Computed values

Q: What does GFN1-xTB (tight binding) give for SnSi5C6 (R3, no. 146) (ε_biax = -0.8% in the (0001) plane)?
A: The conduction-band effective mass is 0.62 m_e.

Task: estimate the GGA-PBE result for WNbCo6 (P-6m2, no. 187).
Answer: computed E_gap 0.00 eV